## FeSi2 (Fm-3m), +0.5% biaxial strain in the (111) plane
HSEsol results
lowest q = 0 optical phonon frequency ν_opt (minus sign if imaginary): 286.6 1/cm

## rhombohedral InGa₆P₇ (No. 160), +1% biaxial strain in the (0001) plane
r²SCAN results
lowest q = 0 optical phonon frequency ν_opt (minus sign if imaginary): 42.22 1/cm

## orthorhombic InAl₄PAs₄ (No. 44)
GGA-PBEsol results
lowest q = 0 optical phonon frequency ν_opt (minus sign if imaginary): 52.01 1/cm

## trigonal Ga₂Al₂PSb₃ (No. 156)
GGA-PBEsol results
lowest q = 0 optical phonon frequency ν_opt (minus sign if imaginary): 36.78 1/cm
mean κ_lat (T = 300 K): 16.17 W/m·K
κL (⊥ c, 300 K): 18.77 W/m·K
direction-averaged lattice contribution to the thermal conductivity at 300 K with every element isotopically pure: 16.43 W/m·K

## SnPbGe3Si3 (Pm), -1.6% biaxial strain in the (001) plane
SevenNet-0 (machine-learned potential) results
lowest q = 0 optical phonon frequency ν_opt (minus sign if imaginary): 40.20 1/cm

## FePtAl2 (P4/mmm)
LDA results
lowest q = 0 optical phonon frequency ν_opt (minus sign if imaginary): 137.4 1/cm

## tetragonal MoCo (No. 123), on the lattice of MoIr
r²SCAN results
lowest q = 0 optical phonon frequency ν_opt (minus sign if imaginary): 149.3 1/cm

## tetragonal Mg₂AgGaSe₄ (No. 121), +1.12% shear strain between [100] and [001]
GGA-PBEsol results
lowest q = 0 optical phonon frequency ν_opt (minus sign if imaginary): 42.35 1/cm
average high-frequency dielectric constant: 6.531
static refractive index n(0) averaged over directions: 2.556